First-principles data

At the RPBE on rescaled PBEsol geometries level, the (243) surface of TiN (Fm-3m) (unreconstructed, vicinal to N-ended (111), lowest-energy edge termination in PBEsol at midway chemical potentials, whose least coordinated atom is N with 3 neighbours, with 1 fewer N atom per period than the crystal and its terraces would have) (remark: not checked against measurements; a single point with large forces left, so relaxing it would change the energy) shows a surface energy (chemical potentials midway between the pure elements' limits) of 2.34 J/m².